| formula | symmetry | theory | N(E) within ~0.2 eV of E_F [states/eV per atom] |
|---|---|---|---|
| rhombohedral AlGa3PSb3 | R3m | r2SCAN+D3(BJ)-ATM | 0.030 |